Calculated properties

r²SCAN+rVV10 predicts that the Na$_{2}$Zn$_{2}$S$_{3}$ (100) surface (P2$_{1}$/c) has a surface energy of 0.45 J/m².
r²SCAN+rVV10 predicts that the (101) surface plane of wittichenite (BiCu$_{3}$S$_{3}$) (remark: perhaps lowered by a distortion) has a surface energy of 0.56 J/m².